Computed values

Calculations on a surface Hf atom (bonded to 6 O, and to N of the adsorbate; 1.9 Å below the adsorbate-free surface's top heavy atom) beside reacted Hf(NEtMe)4 (turned into C12H33HfN4 (with H from the slab, on Hf and O)) on hydroxyl-covered m-HfO2(-111) with terminal OH at 2.3/nm², bridging OH at 2.3/nm² and H2O at 2.3/nm² (areal coverage of 0.76 per square nanometer) with HSE06 ΔSCF on r2SCAN+rVV10 geometries (remark: its lab check passed, but had no case like this; other products may be lower; less sure for a transition metal in a compound) yield a ΔEB(Hf 4f7/2) relative to the substrate line of 0.11 eV.